We ran DFT (PBEsol) on SrMgLa2 (Pmm2) (on the lattice of CaMgLa2) and found that its density of states N(E) averaged over approximately E_F ± 0.2 eV is 1.139 states/eV per atom, its average electron speed at the Fermi level is 2.769 10⁵ m/s, its intraband plasma frequency ω_p (isotropic average) is 3.241 eV and its ρ × λ (directional average) is 17.52 10⁻¹⁶ Ω m².

We ran DFT (PBEsol) on tetragonal Pb₂MgS₂Se (I4/mmm) (remark: doubtful) and found that its average ε_∞ is 12.80 and its orientationally averaged refractive index in the long-wavelength limit is 3.578.